Calculated properties

At the PBE level, TiPt$_{2}$NiSi$_{4}$ (No. 6) shows a lattice parameter a of 5.511 Å, a b lattice parameter of 3.507 Å, a unit-cell edge length c of 6.123 Å, a theoretical density of 8.546 g/cm3, an average nearest-neighbour interatomic distance of 2.428 Å and a conventional unit-cell parameter β of 90.82 deg.